Calculated properties

## monoclinic Ni3Te2 [P2_1/m, monoclinic], r2SCAN structure, axes b < a < c
r2SCAN + spin-orbit coupling + Boltzmann transport with a constant mean free path results
remark: the same calculation in r2SCAN missed its lab check
apparent carrier density from the size of the mean Hall coefficient at 295 K: 5.59 ×10²² cm⁻³
Hall mobility at 295 K per nm of mean free path: 0.676 cm²/(V s)

## gas-phase dissociation MoO2(OEt)⁺ → MoO(OEt) + O⁺
ωB97M-V//ωB97X-D3(BJ) results
remark: not checked against measurements
dissociation energy at 0 K: 11.38 eV